DFT results

bare r-SnO2(110) (r = rutile), ligand transfer O* + SOCl2 → O-SOCl* + Cl*, which hands Cl to a top Sn atom (originally bonded to 5 O), 1.29 nm² cell
functional: transition-state theory on r²SCAN+rVV10
remark: not checked against measurements; a barrierless path may exist; a lower path may exist; sensitive to the slab's thickness
log10(k/s⁻¹) from the adsorbed state at 150 °C: 11.9
log10(k/s⁻¹) from the adsorbed state at 250 °C: 12.0
log10(k/s⁻¹) from the adsorbed state at 350 °C: 12.1

silanol-terminated SiO2 (α-cristobalite, (101) face) with 4.9 single ≡Si–OH sites per nm², In atom (in C2H6InO3; bonded to 2 C, and to O of the surface) of the adsorbed product of the step O-InMe2* + O3 → O-InMe(CH2-OOOH)* (earlier: InMe3 binds at O-H and loses Me as CH4), coverage 0.61 per nm²
functional: HSE06 ΔSCF on r²SCAN+rVV10 geometries
remark: its lab check passed, but had no case like this; its calibration, in a metal, may not carry over; the product may have lower forms
In 3d5/2 core-level binding energy (CLBE, from the surface's pre-adsorption vacuum level, aligned to one measured peak): 450.82 eV

breaking of the Ge-O bond in a cluster model of SiGe oxide, GeF3-OSiH3, on reaction with HCl in the aqueous phase, 3 further explicit waters, etchant at 1 mol/L, its parts already together, associative path
functional: PBE0-D3(BJ)/SMD//B3LYP-D4
remark: this method missed its lab check
free-energy difference at 25 °C (fifth transition state, with Ge–O cleavage, minus separated reactants): 2.4 kJ/mol
relative Gibbs energy of the post-reaction complex (25 °C, separated reactants as zero): -23.4 kJ/mol

R3m InGaZnO4 with 11.1% of the Ga atoms replaced by Ce (1.4×10²¹ cm⁻³), crystal with Ga and Zn in separate layers, periodic array of neutral dopants, at the undoped r2SCAN lattice, no spin-orbit coupling
functional: LAK on r²SCAN geometries
remark: not checked against measurements; dopant states pin the Fermi level, so the carrier count is an estimate
electron–dopant scattering potential (rms matrix element × cell volume) for states 0.73 Å⁻¹ apart and 1.51 eV from the band edge: 77 eV Å³

CH4 oxidative addition at the (acac)Rh fragment to form (acac)RhH(CH3) in the gas phase, acac: acetylacetonate
functional: transition-state theory with Eckart tunneling on CCSD(T)//ωB97X-D3(BJ)
remark: the same calculation in ωB97M-V missed its lab check on rates; a ground state's spin is unsure; needs a change of spin, so may be far slower; overstated, as the saddle lies below the reactants; may be far slower at low pressure; its basis overbinds saddles with such heavy atoms, so the barrier is probably too low
log10 of the HPL rate coefficient (cm³ molecule⁻¹ s⁻¹) on the singlet PES at 100 °C: -9.2
log10 of the HPL rate coefficient (cm³ molecule⁻¹ s⁻¹) on the singlet PES at 200 °C: -9.3
log10 of the HPL rate coefficient (cm³ molecule⁻¹ s⁻¹) on the singlet PES at 300 °C: -9.6
log10 of the HPL rate coefficient (cm³ molecule⁻¹ s⁻¹) on the singlet PES at 400 °C: -10.0

5-layer MoSe2 with AbA BcB CaC AbA BcB stacking, sites lettered from the bottom, anions in capitals
functional: rev-vdW-DF2 with spin-orbit coupling
remark: not checked against measurements
ΔV (electrostatic potential averaged over atomic sites, layer 2 − layer 1, counted from the bottom): -43.5 mV
ΔV (electrostatic potential averaged over atomic sites, layer 3 − layer 2, counted from the bottom): -54.6 mV
ΔV (electrostatic potential averaged over atomic sites, layer 4 − layer 3, counted from the bottom): -54.8 mV
ΔV (electrostatic potential averaged over atomic sites, layer 5 − layer 4, counted from the bottom): -63.2 mV

polar orthorhombic (Pca21) ZrO2 with Gd on 12.5% of the cation sites and Ta on 12.5% of the cation sites, stress-free, one quasi-random Zr24Gd4Ta4O64 cell, uniform polarization reversal through the tetragonal structure
functional: LDA
remark: the same calculation in r2SCAN+rVV10 missed its lab check; real films switch at far lower fields
intrinsic E_c from the steepest slope of the path (forward): 7.8 MV/cm
ideal coercive field from the steepest point of the switching energy profile, backward: 8.3 MV/cm

C40 MoSi2, Ag at an interstitial site
functional: r²SCAN with HSE06 band edges
remark: an unsure finite-size correction; a charge may not be stable; a lower state may be missing; less sure for a partly filled d or f shell; this method missed its lab check
(+/-) defect level above the top of the valence band: 0.45 eV
(+/-) defect level below the bottom of the conduction band: 0.09 eV

Ga1 In1 O4 Zn1 in R3m, Re on the Ga site
functional: r²SCAN with HSE06 band edges
remark: an unsure finite-size correction
zero-phonon line for electron capture in charge state +3: 1.87 eV
relaxation energy for electron capture in charge state +3: 0.78 eV
average phonon energy ⟨ħω⟩ for electron trapping at a defect of charge +3: 81 meV
lower bound on the Huang–Rhys factor S for electron capture in charge state +3: 9.7
classical ΔE_b for nonradiative electron capture at charge +3: 0.38 eV
emission linewidth at 300 K for electron capture by the +3 charge state: 0.62 eV

vacuum-separated HfO2 (110) slab containing 16 cation planes and constructed from the non-centrosymmetric orthorhombic structure (space group Pca2_1), polar axis c, bare
functional: one-shot HSE06 on r²SCAN+rVV10 orbitals and geometries
remark: this method missed its lab check; the k-mesh can miss a band edge
average bulk-referenced IP of the two surfaces: 6.99 eV

amorphous Si3N4 with 4.3 NH2 and 4.3 NH per nm², reaction [C4H10N]H* + Ru(EtCp)2 → [C4H10N]Ru(EtCp)* + EtCpH (Ru(EtCp)2 = bis(ethylcyclopentadienyl)ruthenium) at a full inhibitor layer of butylamine (bound by BuNH2 → C4H11N*; 1.7 per nm²), 1.16 nm² cell
functional: HSE06-D3(BJ)//r²SCAN+rVV10
remark: not checked against measurements; a spectator ligand has slipped on or left its metal; an unconfirmed saddle; its edge-sharing tetrahedra may be unusually reactive; one patch of a glass that a learned potential made; other bonds change too; the slab has a lower form
energy of the transition state with respect to the separated reactants: 2.67 eV
activation energy from the adsorbed state: 3.78 eV

SiO2 on fully relaxed (001) Si0.5Ge0.5, Ge atom (bonded to 2 Si at 2.37 to 2.43 Å and 1 Ge at 2.44 Å; 0.0 Å from the defect's centre; 1.4 Å into the Si0.5Ge0.5 from the interface) at a Ge dangling bond (backed by two Si and one Ge) (charge 0; spin moment 1 μB; 1.4 Å into the Si0.5Ge0.5 from the interface) in a stack
functional: HSE06
remark: one small model of the interface; the alloy is an ordered stand-in
q_IAO(Ge) in the ground state: -0.04 e

amorphous 5:1:3 indium-gallium-zinc oxide, O atom (bonded to 2 In and 2 Zn; 3.80 Å from the defect) at interstitial H (charge -1; as H on metal; nearest metals In at 1.8 Å, In at 2.3 Å, In at 2.4 Å, Zn at 2.7 Å and In at 3.4 Å)
functional: HSE06 on r²SCAN geometries
remark: such values missed their lab check; a learned potential made the glass; usually not the lowest form at this charge; includes a lasting rearrangement of the glass
¹⁷O NMR quadrupolar coupling parameter C_Q: 2.60 MHz

amorphous 3:1:1 indium-gallium-zinc oxide, Zn atom (bonded to 4 O; 2.74 Å from the defect) at an O vacancy (charge +2; the missing O was bonded to 1 In and 3 Zn; nearest metals Zn at 2.2 Å, Zn at 2.6 Å, In at 2.7 Å, Zn at 2.7 Å and Zn at 3.3 Å)
functional: r²SCAN
remark: not checked against measurements; a learned potential made the glass; without the cell's charged background, about 0.2 eV higher per unit of positive charge; with the core hole its sign may differ
Zn 1s binding energy shift without final-state effects, relative to the Zn average in the defect-free film: 0.15 eV
initial-state Zn 1s core-level binding energy shift relative to the same atom in the defect-free structure: 0.01 eV

an O vacancy in a stack of amorphous HfO2 and amorphous SiO2 between TiN(001) electrodes with 1.7 more O per nm², 6.5 Å from the electrode's outer plane at interface 2 (with the amorphous SiO2), in the amorphous SiO2, at a site bonded to 2 Si, 8.6×10¹³ per cm²
functional: HSE06
remark: one site in one model; includes a wider rearrangement of the stack; not checked against measurements
E_f(E_F,electrode) relative to molecular O2: 5.31 eV
ΔE_scav for O from this site to an interstitial position in the bulk-like part of the electrode (< 0 favourable): 6.95 eV
O scavenging energy with this site's O substituting at an already empty N site in the electrode (negative = energy gain): 1.33 eV
E(O moved to nearer interface) − E(O at this site): 2.92 eV

H-covered Si(111) with one H adsorbed on each first-layer Si atom, recoil ejection of Si from the surface, kick along the outward normal to the Si atom, which has 4 Si-Si bonds to the surface and lies 2.26 Å below the highest atom, 1.15 nm² cell at 0 K, one trajectory after a recoil of 13.28 eV
functional: r²SCAN molecular dynamics
potential energy change ΔV at 5.74 fs along the trajectory: 1.23 eV
potential energy change ΔV at 11.88 fs along the trajectory: 2.59 eV
potential energy change ΔV at 17.35 fs along the trajectory: 3.11 eV
potential energy change ΔV at 24.35 fs along the trajectory: 4.29 eV
potential energy change ΔV at 30.72 fs along the trajectory: 5.86 eV
potential energy change ΔV at 39.22 fs along the trajectory: 7.38 eV